Simulation summary

[vdW-DF2] Mg3ZnGa4 in P-1, neutral Zn antisite on the Ga site (ZnGa), 32-atom supercell, referenced to the pure elements (remark: doubtful: it includes the strain energy of another functional's geometry): defect formation energy = -0.23 eV